First-principles data

Formula; Space group; Case; Theory; Remark; Result
surface decomposition of SiH₄* to SiH₃* + H* on the Si termination of TaSi₂(101̄2); -; -; rev-vdW-DF2; this method missed its lab check; "intrinsic activation energy of the surface step, from the adsorbed reactant 0.05 eV; apparent activation barrier, referenced to the gas-phase reactant -0.76 eV"
the gas-phase reaction AlH2Ph → AlH + C6H6; -; -; transition-state theory on ωB97M(2)//PBE0-D3(BJ); not checked against measurements; "log10 of the first-order rate coefficient at the high-pressure limit, in s⁻¹, at 200 °C -20.3; log10 of the first-order rate coefficient at the high-pressure limit, in s⁻¹, at 300 °C -14.4; log10 of the first-order rate coefficient at the high-pressure limit, in s⁻¹, at 400 °C -10.2"
amorphous InGaZnO4; -; "In atom (bonded to 5 O; to 6 O without the defect; 2.46 Å from the defect) at an O vacancy holding one H (charge -1; as H on metal; the missing O was bonded to 2 In and 2 Zn; nearest metals In at 2.0 Å, Zn at 2.0 Å, In at 2.5 Å, Zn at 2.8 Å and Ga at 3.6 Å)"; r²SCAN; "such values missed their lab check, which had only other elements; a learned potential made the glass; it may ionize in a larger cell; metals trap two of the electrons, and in HSE06 such forms are almost never as stable as charge +1; the sign means little, as η is near 1"; "C_Q(¹¹⁵In) 244 MHz; ηQ 0.94"
gas-phase reaction TaCl3 → TaCl2 + Cl; -; -; optB88-vdW//PBE0-D3(BJ); a ground state's spin is unsure; ΔH_298K of reaction 474.4 kJ/mol
the gas-phase dissociative electron attachment e⁻ + GeH2(PH3) → GeH2⁻ + PH3; -; -; ωB97M-V//ωB97X-D3(BJ); not checked against measurements; minimum energy thermochemically required for the reaction at 0 K -0.26 eV
SiC; P6₃mc, hexagonal; 4H phase, isotropic in-plane tensile strain in (112̄0), relaxed along the plane normal; HSE06 on r2SCAN geometries; on a coarse k-mesh that may miss the band edges; bandgap at the r2SCAN peak stress 2.24 eV
vapor-phase conversion of RuCl₂(CO)₂ into RuH(NH₂)Cl₂(CO)₂ via NH₃ oxidative addition; -; -; transition-state theory with Eckart tunneling on CCSD(T)//ωB97X-D3(BJ); "the same calculation in ωB97M-V missed its lab check on rates; may be far slower at low pressure; the pair may be trapped as a complex; its basis overbinds saddles with such heavy atoms, so the barrier is probably too low"; "log10 k_HPL at 100 °C (k in cm³/molecule/s) -22.7; log10 k_HPL at 200 °C (k in cm³/molecule/s) -20.8; log10 k_HPL at 300 °C (k in cm³/molecule/s) -19.5; log10 k_HPL at 400 °C (k in cm³/molecule/s) -18.5"
gas-phase reaction Pt(CH3)3Cp → Pt(CH3)3 + Cp; -; -; a collision-limit estimate on CCSD(T)//PBE0-D3(BJ) with Lindemann falloff; not checked against measurements; upper bound on the rate constant as log10(k/s⁻¹), 300 °C, 100 Pa N₂ -8.8
monoclinic HfO₂; P2₁/c, monoclinic; Si incorporated on the Hf sublattice (Si_{Hf}); r²SCAN; -; "number of unpaired electrons per defect of charge +4 0.0; number of unpaired electrons per defect of charge +3 1; number of unpaired electrons per defect of charge +2 0.0; number of unpaired electrons per defect of charge +1 1; number of unpaired electrons per defect of charge 0 0.0; number of unpaired electrons per defect of charge -1 1"
ordered Ga₀.₁₂₅Al₀.₈₇₅N; Cm, monoclinic; P incorporated on the Ga sublattice (P_{Ga}), ordered alloy, under the most favorable growth conditions for the defect, Δμ_P = -0.78 eV and Δμ_Ga = -0.27 eV relative to the elemental phases; r2SCAN with HSE06 band edges; not checked against measurements; "formation energy at the VBM for charge state +2 -3.45 eV; formation energy at the VBM for charge state 0 4.62 eV; formation energy with the Fermi level at midgap 1.78 eV"
bare WC(0001), ending in W; -; "reaction MoCl5 → MoCl4* + Cl* at a full inhibitor layer of aniline (bound by aniline → C6H6N* + ½ H2; 3.4 per nm²), 0.88 nm² cell, gas at 10 Pa"; transition-state theory on optB88-vdW//r2SCAN+rVV10; "not checked against measurements; each molecule is taken to wait as the bound ion; from a constrained structure, not a true saddle; the adsorbed precursor is ionized, so this holds only at about one per cell; the top may be a constrained point on the way into the layer; with estimated vibrations"; "Arrhenius activation energy of the surface reaction starting from the adsorbed state at 400 °C 0.91 eV; base-10 logarithm of the unimolecular rate constant from the adsorbed state in s⁻¹ at 400 °C 4.2"
formation of [Ta(NCS)(OH)₄(H₂O)] from [TaO(OH)₃(H₂O)₂], NCS⁻ and H⁺ in aqueous solution with release of H₂O; -; ligand, in any protonation state: thiocyanate; r2SCAN-D4/SMD//B3LYP-D4 with no outer waters and a literature proton hydration energy; not checked against measurements, and ωB97M-V/SMD's mean absolute error on binding constants is 8.1 log units; base-10 logarithm of the equilibrium constant at 25 °C 9.5
a-Si₃N₄ with 4.3 NH₂/nm² and 4.3 NH/nm²; -; "C atom (in C9H10O2Ru; bonded to O and Ru, and to N of the surface) of reacted RuCpEt(CO)2 (inserted into a surface Si-N bond), at a coverage of 0.86/nm²"; r2SCAN ΔSCF on r2SCAN+rVV10 geometries; "its lab check passed, but had no case like this; one small patch, and a learned potential made the glass; the surface is metastable, as it has a lower form; other products may be lower"; C 1s XPS binding energy referred to the vacuum level of the surface before adsorption and calibrated to a single measured peak 290.41 eV
gas-phase dissociative electron attachment e⁻ + AlMe2(NH2) → AlMe2 + NH2⁻; -; -; r2SCAN-D4//ωB97X-D3(BJ); not checked against measurements; minimum energy thermochemically required for the reaction at 0 K 3.90 eV
non-crystalline In₂O₃; -; In atom (bonded to 6 O at 2.11 to 2.52 Å), quenched, defect-free, sample ID 4; r2SCAN with semicore states; "such values missed their lab check, which had only other elements; a learned potential made the glass"; C_Q(¹¹⁵In) -206 MHz
ferroelectric Pca2_1 ZrO₂(001) film sandwiched between Ru(0001) electrodes under short-circuit conditions; -; 8-cation-layer monodomain film, sharp interfaces, hcp Ru electrodes strained to the film lattice, P referenced to cubic fluorite; LDA on r2SCAN+rVV10 geometries; "the same calculation in HSE06 missed its lab check; the electrode is strained by up to 5.5%"; "electron barrier height for polarization directed away from the interface 1.67 eV; electron barrier Φe at the interface with positive bound polarization charge 1.83 eV; φBp at the interface where P points from the electrode into the film 2.14 eV; EF − EV at the interface that the polarisation points towards 1.98 eV"
tetragonal TiBaO₃; -; Cu interstitial (Cuᵢ); r2SCAN with HSE06 band edges; "the perfect host is probably unstable at 0 K; a lower state may be missing"; "zero-phonon transition energy for electron capture by the q = +3 defect 2.05 eV; E_rel (e⁻ capture at q = +3) 0.97 eV; avg. phonon energy (e⁻ capture at q = +3) 76 meV; S (Huang–Rhys, lower bound) for e⁻ capture at q = +3 12.8; classical barrier for electron capture by multiphonon emission at a center of charge +3 0.30 eV; free-to-bound emission linewidth at room temperature (electron capture in charge state +3) 0.67 eV"
bare W(110) surface; -; "reaction SiMe3(OMe) → C4H11OSi* + H* (by C-H scission; SiMe3(OMe) = methoxytrimethylsilane), supercell area of 1.13 nm²"; r2SCAN+rVV10; -; "transition-state Bader charge of the reacting W atom 0.24 e; transition-state Bader charge of the reacting C atom -1.02 e; transition-state Bader charge of the reacting H atom -0.12 e"
pristine Ru(0001); -; "surface Ru atom (bonded to H and 9 Ru, and to N of the adsorbate; 0.1 Å above the adsorbate-free surface's top heavy atom) beside the adsorbed product of the step NH2* → NH* + H* (earlier: NH2 is adsorbed alone), at a coverage of 0.99/nm²"; RPBE ΔSCF on r2SCAN+rVV10 geometries; the product may have lower forms; "Ru 3d5/2 core-level binding energy relative to EF (calibrated against one experimental peak) 279.93 eV; binding energy offset of the ruthenium 3d5/2 photoemission peak from the substrate's own peak -0.07 eV"
gaseous IrCp2; -; name: bis(cyclopentadienyl)iridium; binary-encounter-Bethe (BEB) theory on Hartree-Fock orbitals with an ωB97M-V threshold; "not checked against measurements; Hartree-Fock's electronic state may differ from DFT's"; "total ionisation cross section σ_ion for 8 eV electrons 0.977 Å²; total ionisation cross section σ_ion for 10 eV electrons 1.92 Å²; total ionisation cross section σ_ion for 12 eV electrons 3.79 Å²; total ionisation cross section σ_ion for 15 eV electrons 6.69 Å²; total ionisation cross section σ_ion for 20 eV electrons 12.4 Å²; total ionisation cross section σ_ion for 30 eV electrons 20.8 Å²"
the gas-phase protolysis MoO2I2 + N2H4 → MoO2(NH2NH)I + HI; -; -; ωB97M-V//ωB97X-D3(BJ); -; "Eckart tunneling coefficient of the highest-lying transition state at 100 °C 1; Eckart tunneling coefficient of the highest-lying transition state at 200 °C 1; Eckart tunneling coefficient of the highest-lying transition state at 300 °C 1; Eckart tunneling coefficient of the highest-lying transition state at 400 °C 1"
gas-phase dissociative electron attachment e⁻ + ZnMe(NHMe) → Zn(NHMe) + CH3⁻; -; -; PBE0-D3(BJ)//ωB97X-D3(BJ); not checked against measurements; minimum energy thermochemically required for the reaction at 0 K 3.21 eV
the gas-phase reaction PH2(SH) → PH + H2S; -; -; transition-state theory on PBE0-D3(BJ); "not checked against measurements; the products need a change of spin"; "log10 of the first-order rate coefficient at the high-pressure limit, in s⁻¹, at 200 °C -12.9; log10 of the first-order rate coefficient at the high-pressure limit, in s⁻¹, at 300 °C -8.2; log10 of the first-order rate coefficient at the high-pressure limit, in s⁻¹, at 400 °C -5.0"
the gas-phase ion-pair formation e⁻ + SiMeBr2 → SiBr2⁻ + CH3⁺ + e⁻; -; -; B2GP-PLYP-D3(BJ)//ωB97X-D3(BJ); not checked against measurements; minimum energy thermochemically required for the reaction at 0 K 10.39 eV
otherwise H-covered Si(001)-2×1; -; "band of the twist of SiH2 bonded to two Si (mixed with the rock of SiH3 bonded to Si; wag of SiH2 bonded to two Si; one mode per cell) at the reacting site after the step Si2H6(g) → Si2H5* + H* (at the two atoms of one dimer (bare Si and bare Si)), 2.4 nm² cell"; rev-vdW-DF2; the product may have lower forms; harmonic frequency 646 cm-1
Al-terminated (110) facet of γ-phase TiAl with adsorbed O atoms; -; A = 1.37 nm²; rev-vdW-DF2; "the surface itself rearranges; may be far too high, as forms that rebuild the surface were set aside"; "surface work function at 19.0 adsorbates/nm² 5.81 eV; average QTAIM (Bader) charge per adsorbate at 19.0 nm⁻² -1.56 e"
an isolated pair of neutral H and Zn atoms; -; lowest electronic state found, classical scattering by the repulsive part of the potential, by centre-of-mass energy; scalar-relativistic r2SCAN; not checked against measurements; "transport cross section at 100 eV 0.762 Å²; transport cross section at 300 eV 0.349 Å²; transport cross section at 1000 eV 0.127 Å²; transport cross section at 3000 eV 0.0391 Å²"
CH₃CH(CH₃)NH₂ on Al/Ni-terminated NiAl(110); -; -; rev-vdW-DF2; this method missed its lab check on binding energies; "harmonic free energy of adsorption at 10 Pa and 200 °C 0.15 eV; harmonic free energy of adsorption at 10 Pa and 300 °C 0.40 eV; harmonic free energy of adsorption at 10 Pa and 400 °C 0.65 eV"
a 3-layer stack of GaSe in AbbA CaaC AbbA stacking; -; sites lettered from the bottom, anions in capitals; rev-vdW-DF2 with spin-orbit coupling; not checked against measurements; "average electrostatic potential at the atoms of layer 2 relative to those of layer 1 (layers numbered from the bottom) 36.0 mV; average electrostatic potential at the atoms of layer 3 relative to those of layer 2 (layers numbered from the bottom) -36.0 mV"
In-doped SiGe (F-43m, 3.7×10²⁰ cm⁻³, 1.56% of Ge sites substituted); -; ordered alloy, periodic dopants in charge state q = 0, undoped lattice parameters from r2SCAN, w/o SOC; TASK on r2SCAN geometries; not checked against measurements; "ΔEV on doping (host-core aligned) 0.117 eV; VBM spectral weight 89 %; In character of the VBM 4.5 %; CBM shift upon doping, with host-core alignment 0.028 eV; fraction of spectral weight preserved at the conduction band edge 99 %; CBM weight on In 0.4 %"
amorphous 1:4:1 indium-gallium-zinc oxide; -; "O atom (bonded to 1 In and 2 Ga; 3.48 Å from the defect) at interstitial H (charge +1; as a hydroxyl; nearest metals In at 2.5 Å, In at 2.7 Å, Ga at 3.0 Å, In at 3.2 Å and In at 3.3 Å)"; LAK on r2SCAN geometries; "such values missed their lab check; a learned potential made the glass"; ¹⁷O NMR quadrupolar coupling parameter C_Q 6.12 MHz
w-CdSe with a 180° domain wall on (213̄0); -; IDB* inversion domain boundary, kinks every 2½ unit cells, wall step by motion of these kinks, biaxial strain of -3% normal to the c axis; HSE06 on r2SCAN+rVV10 geometries; "not checked against measurements; small changes of the gap are unreliable"; "computed energy gap (of a single domain, on the supercell's k-mesh) 1.5 eV; computed energy gap (with the walls, on the supercell's k-mesh) 1.5 eV; E_VBM − E_VBM(single domain) 0.00 eV; ΔE_CBM (vs. single domain) 0.05 eV"